When a slab model of the monoclinic ZrO2 (-111) surface (P21/c, free-standing, 6 cation layers) (with 2 H2O taken up on each face, doped with 1 Al for Zr and 1 interstitial H per 44 Å² cell, dopants in the outermost cation layer) is calculated with PBEsol on r2SCAN+rVV10 geometries (remark: the same calculation in r2SCAN+rVV10 missed its lab check), the segregation energy E_seg relative to the slab centre (negative = favourable) is -0.910 eV per Al.